tetragonal Rb3PtH5 (space group No. 127) by r2SCAN meta-GGA -> E above hull 4 meV per atom, cohesive energy (E_coh) 2.60 eV per atom, density ρ 4.26 g/cc, ΔHf (incl. SOC) -0.420 eV per atom
trigonal La3NiAl2O9 (space group No. 150) by r2SCAN+U -> density of states at the Fermi level 0.018 per eV per atom
orthorhombic FrCuO (space group No. 63) by r2SCAN+rVV10 -> energy separation between the two highest valence bands 0.23 eV
C18H26K2N2O4S4 (space group P-1) by r2SCAN+rVV10 -> E above hull 121 meV per atom, cohesive energy (E_coh) 4.52 eV per atom, density ρ 1.56 g/cc
hexagonal Ta4C2SbAs (space group No. 187) by r2SCAN meta-GGA -> occupation n_5p per Sb atom 3.5, occupied Sb 5p band center relative to the Fermi level -4.32 eV, occupation n_4s per As atom 1.5, occupied As 4s band center relative to the Fermi level -12.40 eV, occupation n_4p per As atom 3.7, occupied As 4p band center relative to the Fermi level -4.45 eV
Co3RhAs4 (space group Pm) by r2SCAN meta-GGA -> bulk modulus K 161 GPa
monoclinic Y2Ru2Sn2C (space group No. 12) by r2SCAN meta-GGA -> unscreened free-electron (Drude) plasma energy 3.35 eV, minimum unscreened plasma energy over polarizations 2.35 eV, lowest-energy plasmon 15.81 eV, fraction of incident sunlight absorbed by an opaque specimen 50 %, luminous transmittance T_lum for a 10 nm thin film 32 %, spectral width of the hyperbolic regime 0.00 eV
ZnCrP2O7 (space group P-1) by r2SCAN+U -> electric field gradient Vzz at Zn 3.84 ×10²¹ V/m², electric field gradient asymmetry η at the zinc nucleus 0.15, Zn quadrupolar coupling constant CQ (absolute value) 11.3 MHz, highest-frequency Zn NQR line 3.39 MHz, electric field gradient Vzz at Cr -2.30 ×10²¹ V/m², electric field gradient asymmetry η at the chromium nucleus 0.76
monoclinic NaInSn2F8 (space group No. 10) by HSE06 hybrid DFT -> computed smallest valence-to-conduction band separation at the same k-point 4.09 eV, computed Eg (with SOC) 3.94 eV, computed direct band gap with SOC 4.08 eV
tetragonal In4SnTe3 (space group No. 140) by r2SCAN+rVV10 -> heat of formation -0.22 eV per atom
orthorhombic Rb2OsI2Br4 (space group No. 69) by HSE06 hybrid DFT -> computed smallest valence-to-conduction band separation at the same k-point 1.36 eV
tetragonal LaBiO4 (space group No. 88) by r2SCAN meta-GGA -> pressure derivative of the band gap 6.3 meV/GPa, computed ∂Eg/∂(ln V) -0.70 eV, computed direct-gap volume deformation potential aV -1.87 eV, B 110 GPa
triclinic (NH4)2TiP4O13 (space group No. 2) by r2SCAN+rVV10 -> ratio of bulk modulus to shear modulus 1.39, longitudinal wave velocity 5.06 km/s, vt 3.07 km/s, average speed of sound 3.39 km/s, characteristic Debye temperature Θ 464 K, minimum phonon thermal conductivity 1.3 W/(m·K)
orthorhombic NaU2Se6 (space group No. 71) by r2SCAN+rVV10 -> Drude plasma energy ħΩ_p 3.61 eV, RMS Fermi velocity 10.4 ×10⁵ m/s, ρλ 39.9 ×10⁻¹⁶ Ω m², lowest free-carrier plasma energy 0.07 eV, largest principal value of ωp 6.25 eV, product of bulk resistivity and mean free path (ρ0λ) along the optimal axis 13.3 ×10⁻¹⁶ Ω m²
monoclinic Ca2Ga2Al (space group No. 12) by r2SCAN meta-GGA -> average Bader volume per Ca atom 15.4 Å3, average Bader volume per Ga atom 33.7 Å3, average Bader volume per Al atom 18.6 Å3
orthorhombic Y2PdTe (space group No. 63) by r2SCAN+rVV10 -> L* (CIELAB colour) 64, color coordinate a* 3, color parameter b* -1, C* 4
monoclinic Ba6NiAg3 (space group No. 14) by r2SCAN meta-GGA -> barium 5d density of states at the Fermi energy per eV per barium atom 0.75, nickel 3d density of states at the Fermi energy per eV per nickel atom 0.16, silver 4d density of states at the Fermi energy per eV per silver atom 0.017
rhombohedral Y4S3 (space group No. 166) by r2SCAN+rVV10 -> heat of formation -1.97 eV per atom
CrCoNiGa (space group F-43m) by r2SCAN meta-GGA -> unscreened free-electron (Drude) plasma energy 2.37 eV, lowest-energy plasmon 15.93 eV, fraction of incident sunlight absorbed by an opaque specimen 47 %, luminous transmittance T_lum for a 10 nm thin film 14 %, absorptive part ε2 of the interband dielectric function averaged from 800 to 2500 nm 23
rhombohedral BiScO3 (bismuth scandium oxide) (space group No. 148) by r2SCAN meta-GGA -> energy separation between the two highest valence bands 0.17 eV
CaNdInBr6 (space group P-31c) by r2SCAN+rVV10 -> effective mass of electrons 1.60 m_0
monoclinic Sn4AsTe2Se (space group No. 10) by r2SCAN+rVV10 -> spectral width of the hyperbolic regime 0.00 eV, absorptive part ε2 of the interband dielectric function averaged from 800 to 2500 nm 26
KCuPaSe4 (space group P21/m) by r2SCAN+rVV10 -> electric field gradient Vzz at K 0.93 ×10²¹ V/m², electric field gradient asymmetry η at the potassium nucleus 0.78, K quadrupolar coupling constant CQ (absolute value) 1.36 MHz, highest-frequency K NQR line 0.747 MHz, electric field gradient Vzz at Cu -4.27 ×10²¹ V/m², electric field gradient asymmetry η at the copper nucleus 0.64
tetragonal YSc2Ru (space group No. 123) by r2SCAN meta-GGA -> Drude plasma energy ħΩ_p 3.27 eV, RMS Fermi velocity 3.08 ×10⁵ m/s, ρλ 15.1 ×10⁻¹⁶ Ω m², lowest free-carrier plasma energy 2.96 eV, largest principal value of ωp 3.82 eV, product of bulk resistivity and mean free path (ρ0λ) along the optimal axis 12.6 ×10⁻¹⁶ Ω m²
orthorhombic Ca2Bi3 (space group No. 71) by r2SCAN+rVV10 -> bulk modulus K 43 GPa
tetragonal MgRh2Bi (space group No. 123) by r2SCAN meta-GGA -> occupation n_4d per Rh atom 8.6, occupied Rh 4d band center relative to the Fermi level -2.45 eV, occupation n_6s per Bi atom 1.7, occupied Bi 6s band center relative to the Fermi level -12.16 eV, occupation n_6p per Bi atom 3.3, occupied Bi 6p band center relative to the Fermi level -4.71 eV
TlMnIBr2 (space group P21/m) by r2SCAN+U+rVV10 shifted to the HSE06 gap -> n at 589 nm along the indicatrix axis 38° from the crystallographic c axis 2.17, refractive index at 589 nm nearly normal to the ac plane 2.20, real part of the refractive index at 589 nm with the electric field 31° off the a axis 2.21
Pt5Bi2 (space group C2/c) by r2SCAN meta-GGA -> Drude plasma energy ħΩ_p 3.44 eV, RMS Fermi velocity 3.99 ×10⁵ m/s, ρλ 18.4 ×10⁻¹⁶ Ω m², lowest free-carrier plasma energy 2.99 eV, largest principal value of ωp 3.89 eV, product of bulk resistivity and mean free path (ρ0λ) along the optimal axis 15.4 ×10⁻¹⁶ Ω m²
triclinic K2UBrCl6 (space group No. 1) by r2SCAN+U -> occupation n_3p per K atom 6.0, occupied K 3p band centre relative to the VBM -12.60 eV, occupation n_6d per U atom 2.5, occupation n_5f per U atom 2.6, occupied U 5f band centre relative to the VBM -2.24 eV, occupation n_4p per Br atom 5.8
RbCdRhBr6 (space group P312) by r2SCAN+SOC -> SOC-induced valence-band spin splitting 5 meV, spin splitting ΔCB 1 meV
tetragonal Ag2MnInSe4 (space group No. 82) by r2SCAN+rVV10 -> occupation n_4d per Ag atom 9.8, occupied Ag 4d band center relative to the Fermi level -3.50 eV, occupation n_3d per Mn atom 5.3, occupied Mn 3d band center relative to the Fermi level -2.89 eV, occupation n_5s per In atom 1.0, occupied In 5s band center relative to the Fermi level -6.39 eV
ScNiPdGa (space group F-43m) by r2SCAN meta-GGA -> Bader partial charge averaged over Sc sites 1.58 e, Bader partial charge averaged over Ni sites -0.60 e, Bader partial charge averaged over Pd sites -1.04 e, Bader partial charge averaged over Ga sites 0.06 e